First-principles data

## amorphous 5:1:6 indium-gallium-zinc oxide, Zn atom (bonded to 4 O at 1.88 to 2.03 Å), pristine structure from quench run 7
LAK on r²SCAN geometries results
remark: such values missed their lab check; a learned potential made the glass; the sign means little, as η is near 1
quadrupole coupling C_Q of ⁶⁷Zn: 14.0 MHz